InGaZnO₄ in a low-density amorphous state at 5.53 g/cm³, In atom (bonded to 5 O and 1 H; to 6 O without the defect; 2.19 Å from the defect) at an O vacancy holding two H (charge 0; as two H on metals; the missing O was bonded to 1 In and 2 Ga; nearest metals Ga at 1.6 Å, In at 2.2 Å, Ga at 2.5 Å, Zn at 2.9 Å and Ga at 3.6 Å) / r2SCAN (remark: not checked against measurements; a learned potential made the glass; with the core hole its sign may differ) / initial-state In 1s binding-energy shift (relative to its element's mean in the defect-free film): -0.01 eV / initial-state In 1s binding-energy shift (relative to the same atom without the defect): 0.04 eV